First-principles data

1. HfFeIrGa (1 1 0) surface in #216, 4.3 Å thick film: MS0 work function Φ 4.2 eV
2. AlB2, (10-11) film, ~10 Å thick, outermost Al replaced by In: DFT-LDA (remark: doubtful) work function Φ 3.7 eV
3. LuPd2Si (1 0 0) surface in #62, 10.7 Å thick film: EV93 work function Φ 4.0 eV
4. Mn2Pd3 (0 0 1) surface in #139, 15.5 Å thick film: BLYP (remark: not the ground state) work function Φ 4.3 eV
5. AgAuPdSn in F-43m, (110) surface, 18.4 Å film: HISS work function Φ 4.6 eV
6. CoAuSn4, (10-10) film, ≈8-Å-thick layer, film plane {211} in the underlying cubic frame, outermost Sn exchanged for In: optB86b-vdW (remark: doubtful: a label or description may not fit the structure that was computed) work function Φ 4.4 eV
7. YNbSi (0 0 1) surface in #139, 15.5 Å thick film: DFT (PBEsol) work function Φ 2.7 eV
8. LaYCo2 (0 1 0) surface in #38, 6.0 Å thick film: HSE06 hybrid DFT work function Φ 3.0 eV
9. MgAgP in F-43m, (110) surface, 6.4 Å film: DFT (PBEsol) (remark: doubtful) work function Φ 4.2 eV
10. Ir2Ni8Zn in C2/m, (001) surface, 10.9 Å film: r2SCAN meta-GGA work function Φ 4.7 eV
11. Ba2CaBiO6 in R-3, (11-20) surface, 6.1 Å film: r2SCAN+D3(BJ) work function Φ 5.9 eV
12. Ti3In3Al2 (10-10) surface in #189, 12.8 Å thick film: DFT (PBEsol) work function Φ 3.9 eV